Calculated properties

| formula | method | remark | result |
|---|---|---|---|
| Zn₀.₆₈In₀.₁₇Si₀.₁₅O₁.₂₄ glass | DFT (r2SCAN) | a learned potential made the glass | DC dielectric constant 11.9 |
| amorphous Ge43Si17Se40 | r2SCAN+rVV10 | a learned potential made the glass | density (d) 4.374 g/cm3; E-modulus 42.6 GPa; average coordination number Z 3.18; mean nearest-neighbour bond distance 2.422 angstrom; formation energy E_f -0.0913 eV per atom |
| Te₀.₅₈₂As₀.₁₅Si₀.₁₄Se₀.₁₂₈ glass | r2SCAN+D3 | a learned potential made the glass | energy of formation 0.00584 eV per atom |
| amorphous Sr50Ta50 oxide | r2SCAN with HSE06's shift | a learned potential made the glass | computed Tauc optical gap 5.23 eV; refractive index at 633 nm 1.897 |
| amorphous Si oxynitride with 87% N | r2SCAN+rVV10 | a learned potential made the glass | density (d) 3.008 g/cm3; E-modulus 239 GPa; mean cationic coordination number ⟨CN⟩ 4.03; mean nearest-neighbour bond distance 1.731 angstrom; formation energy E_f -1.26 eV per atom |
| amorphous Si oxynitride with 62% N | r2SCAN+rVV10 | a learned potential made the glass | density (d) 2.924 g/cm3; E-modulus 202 GPa; mean cationic coordination number ⟨CN⟩ 4.04; mean nearest-neighbour bond distance 1.711 angstrom; formation energy E_f -1.68 eV per atom |
| amorphous Sn40Zn40Ge20 oxide | DFT (r2SCAN) | a learned potential made the glass | DC dielectric constant 12.6 |
| amorphous Ge29Si22Te49 | r2SCAN+rVV10 | a learned potential made the glass | density (d) 4.808 g/cm3; E-modulus 30.1 GPa; average coordination number Z 3.01; mean nearest-neighbour bond distance 2.570 angstrom; formation energy E_f 0.0641 eV per atom |